α-aluminum oxide (R-3c, rhombohedral), Ge–C complex (Ge_Al–C_O), charge 0, spin 1/2, about C1 symmetry, nucleus: Al with 5 O at 1.85 to 2.03 Å and 1 C at 2.00 Å, 2.0 Å from the atom with the most spin
functional: PBEsol on HSE06 geometries
²⁷Al nuclear quadrupole coupling constant (NQCC): -10.5 MHz
Voronoi atomic spin population ρ: 0.021 electrons

wurtzite aluminum nitride (P6_3mc, hexagonal), N–B complex (N_i–B_Al), charge +2, spin 1/2, about Cs symmetry, nucleus: Al with 4 N at 1.85 to 1.90 Å, 2.6 Å from the atom with the most spin
functional: r²SCAN on HSE06 geometries
²⁷Al nuclear quadrupole coupling constant (NQCC): 7.08 MHz
Voronoi atomic spin population ρ: 0.004 electrons